First-principles data

## Fe5 Ni1 in No. 65, under uniaxial strain of -0.5% in the [100] direction
GGA-PBEsol results
mean atomic volume: 10.8 Å^3/atom

## Mo3 Te3 Tl1 in No. 176, under uniaxial strain of -0.75% in the [11-20] direction
PET-OMat-S (machine-learned potential) results
strain energy: 0.115 meV per atom
stress along the uniaxial loading direction (positive for tension): -0.218 GPa

## Rb2Te in P63/mmc, at 6 GPa
SCAN results
remark: doubtful
electron effective mass m*: 0.32 m0

## L10 TiGa in P4/mmm, +1.2% uniaxial strain along [001]
MACE-MPA-0 (machine-learned potential) results
mean atomic volume: 15.8 Å^3/atom